DFT (r2SCAN) run on Ta3NbNi4Si4 in Pm finished: near-Fermi-level density of states (DOS, window half-width ≈ 0.4 eV) = 0.551 states/eV per atom, Hill-averaged shear modulus G_H = 106.5 GPa, aggregate Young's modulus Y (VRH) = 277.4 GPa, enthalpy of mixing ΔH_mix from the Pnma end members NbNiSi and TaNiSi = -0.668 meV per atom, Poisson's ratio (Voigt–Reuss–Hill average) = 0.302, longitudinal sound velocity v_l (polycrystalline) = 6.056 km s⁻¹